Simulation summary

Formula & Symmetry & Theory & Result & lab value \\
\hline
FeTiO$_3$ (iron(II) titanate) & P1, triclinic & r2SCAN+U & largest sphere-integrated spin magnetisation 3.42 Bohr magnetons & FeTiO3 (R-3): ordered moment 4 μB (for Fe, approximate, neutron diffraction) \\
LiAgS & Fddd, orthorhombic & r2SCAN meta-GGA & m$_e$*[010] 0.20 m₀; electron effective mass along the c axis 0.27 m₀; effective electron mass in the a direction 0.50 m₀ & - \\
Hf2Au8Al & Immm & r2SCAN meta-GGA & mean Bader effective charge Q$_B$ of Hf 1.96 e; mean Bader effective charge Q$_B$ of Au -0.74 e; mean Bader effective charge Q$_B$ of Al 1.98 e & - \\
La$_6$Si$_2$BiTe$_3$ & C2/m, monoclinic & r2SCAN+rVV10 & R at λ = 450 nm 35 %; R at λ = 550 nm 34 %; R at λ = 633 nm 31 %; R at λ = 650 nm 32 % & - \\